{"compound": "Ga4AlPN6", "space_group": "R3", "system": "on the lattice of Ga4AlBN6", "method": "DFT-r2SCAN", "CBM effective mass [m₀]": 0.82}
{"compound": "Sn4TeS7", "space_group": "P3m1", "system": "+3% biaxial strain in the (0001) plane", "method": "r²SCAN+D3(BJ)", "CBM effective mass [m₀]": 0.47}